Calculated properties

With r2SCAN on HSE06 geometries, we obtain for F on O's site next to a vacancy of O in alpha-Al2O3 (R-3c) (charge 0, spin 1/2, about C1 symmetry, nucleus: Al with 4 O at 1.84 to 1.97 Å and 1 F at 2.07 Å, 2.62 Å from the atom with the most spin) (remark: the isotropic part lacks core polarization) an isotropic hyperfine parameter a for ²⁷Al of 697 MHz and a ²⁷Al anisotropic hyperfine constant b (A∥ = a + 2b) of 25.3 MHz.
Calculations on the vacancy–O complex (V_N–O_N) in wurtzite aluminum nitride (charge -1, spin 1/2, about Cs symmetry, nucleus: Al with 4 N at 1.88 to 1.91 Å, 3.44 Å from the atom with the most spin, mean of 2 alike) with HSE (remark: the isotropic part lacks core polarization) yield an isotropic hyperfine parameter a for ²⁷Al of 15.8 MHz and a ²⁷Al anisotropic hyperfine constant b (A∥ = a + 2b) of 1.12 MHz.